{"compound": "GeTiCSn", "space_group": "P3m1", "method": "PET-OMAD-S (machine-learned potential)", "lowest optical phonon at the zone centre (negative if imaginary) [cm⁻¹]": 53.97}
{"compound": "HfTi7Si7Ge", "space_group": "Pm", "system": "+3% biaxial strain in the (001) plane", "method": "DFT (PBE)", "calculated band gap [eV]": 0.0}
{"compound": "CdZnSSe", "space_group": "P3m1", "method": "PBE+D3(BJ)", "formation energy [eV/atom]": -0.7}
{"compound": "Ag2CO3", "space_group": "C2/m", "method": "HSE06 hybrid DFT", "calculated smallest direct gap [eV]": 1.945}
{"compound": "HfSeO", "system": "2D sheet, +1% in-plane biaxial strain", "method": "CHGNet 0.3.0+D3(BJ) (machine-learned potential)", "remark": "without LO-TO splitting", "highest zone-center phonon [cm-1]": 377}
{"compound": "ZrS2 (zirconium disulfide)", "system": "2D sheet", "method": "DFT (PBE)", "electron affinity [eV]": 5.9}
{"compound": "orthorhombic CoCuAl", "space_group": "Imma", "method": "DFT (PBEsol)", "density of states within about 0.2 eV of the Fermi level [states/eV per atom]": 0.609, "spin polarisation near the Fermi level [%]": -30.45, "largest spin moment on one atom [μB]": 0.935}
{"compound": "Mn2Fe3Co3", "space_group": "Pmm2", "method": "DFT (PBEsol)", "remark": "doubtful", "volume [Å³/atom]": 10}
{"compound": "orthorhombic SiC3", "space_group": "Pmm2", "method": "GFN1-xTB (tight binding)", "volume [Å³/atom]": 11}
{"compound": "orthorhombic W3Mo2", "space_group": "Fmmm", "system": "-3.6% biaxial strain parallel to (100), zero out-of-plane strain", "method": "DFT (PBEsol)", "mean distance to the nearest neighbour [Å]": 2.658, "shortest distance from Mo to its first shell of neighbours [Å]": 2.657, "longest distance from Mo to its first shell of neighbours [Å]": 2.660}
{"compound": "cubic NbCo", "space_group": "Pm-3m", "method": "r2SCAN meta-GGA", "density of states within about 0.2 eV of the Fermi level [states/eV per atom]": 0.395, "mean Fermi velocity [10⁵ m/s]": 5.343, "spin polarisation near the Fermi level [%]": 28.22, "largest spin moment on one atom [μB]": 1.700}
{"compound": "trigonal SnSi5", "space_group": "P3m1", "method": "GFN1-xTB (tight binding)", "lowest optical phonon at the zone centre (negative if imaginary) [cm⁻¹]": 51.54}
{"compound": "WTe2", "system": "sheet", "method": "DFT (PBEsol)", "lattice constant a [Å]": 3.509, "mean distance to the nearest neighbour [Å]": 2.720, "height between the outermost atoms [Å]": 3.631}
{"compound": "Pb6SSe2Te3", "space_group": "C2/m", "method": "PBE0@PBE", "calculated band gap [eV]": 1.6}
{"compound": "rhombohedral Ba2SrV2O8", "space_group": "R3m", "method": "PBE+U", "magnetic moment [μB/atom]": 0.0}
{"compound": "baddeleyite-type titanium dioxide", "method": "HSEsol", "calculated band gap [eV]": 3.7, "measured": "TiO2 (anatase, I41/amd): band gap 3.2 eV (bulk value)"}
{"compound": "trigonal Ga2NAs", "space_group": "P3m1", "method": "DFT (PBE)", "density of states within about 0.2 eV of the Fermi level [states/eV per atom]": 0.135}
{"compound": "monoclinic In2GaAlN4", "space_group": "Pm", "method": "DFT (PBE)", "volume [Å³/atom]": 14}
{"compound": "trigonal In2AlAs3", "space_group": "P-3m1", "method": "PET-OMat-S (machine-learned potential)", "lowest optical phonon at the zone centre (negative if imaginary) [cm⁻¹]": -36.64}
{"compound": "tetragonal Au2O2Se", "space_group": "I4/mmm", "method": "DFT-LDA", "remark": "without LO-TO splitting", "highest zone-center phonon [cm-1]": 402}
{"compound": "trigonal HgZnS2", "space_group": "P3m1", "system": "-2.4% isotropic strain within the (0001) plane", "method": "PET-OMat-S+D3(BJ) (machine-learned potential)", "remark": "without LO-TO splitting", "highest zone-center phonon [cm-1]": 339}
{"compound": "monoclinic Pt2Ir2GeSi3", "space_group": "Pm", "method": "MACE-MPA-0 (machine-learned potential)", "bulk modulus [GPa]": 192}
{"compound": "In2Al2PBi3", "space_group": "Pmm2", "system": "-2.4% biaxial strain in the (010) plane", "method": "DFT (PBEsol)", "lattice constant a [Å]": 4.364, "lattice constant b [Å]": 9.099, "lattice constant c [Å]": 6.138, "density [g/cm³]": 6.414, "mean distance to the nearest neighbour [Å]": 2.600, "shortest distance from Bi to its first shell of neighbours [Å]": 2.697}
{"compound": "3R-MoSSe", "space_group": "R3m", "system": "+1% biaxial strain in the (0001) plane", "method": "PBE+D3(BJ)", "lattice constant a [Å]": 3.249, "lattice constant c [Å]": 18.36, "density [g/cm³]": 6.144, "mean distance to the nearest neighbour [Å]": 2.451, "shortest distance from Mo to its first shell of neighbours [Å]": 2.412, "longest distance from Mo to its first shell of neighbours [Å]": 2.530}